Simulation summary

According to rev-vdW-DF2, Zr(C2H5)Cl3* splitting into ZrCl3* and C2H5* on the (110) facet of D0₂₃-ZrAl3, Al-terminated has a transition-state Zr–C bond length for the bond being broken of 4.01 angstrom, an abs(ν_imag) at the TS, rigid slab of 65 cm-1, a total net Bader charge of the adsorbed species in the TS geometry of -1.43 e and an E_ZPE(TS) − E_ZPE(IS) of -0.05 eV.

At the rev-vdW-DF2 level, the reaction Zr(MeCp)2* → Zr(MeCp)* + (MeCp)* on Si-terminated ZrSi2(021) (axes c < a < b) (remark: DFT didn't follow the whole path) shows a transition-state Zr–C bond length for the bond being broken of 2.52 angstrom, an abs(ν_imag) at the TS, rigid slab of 88 cm-1, a total net Bader charge of the adsorbed species in the TS geometry of 0.60 e and an E_ZPE(TS) − E_ZPE(IS) of -0.06 eV.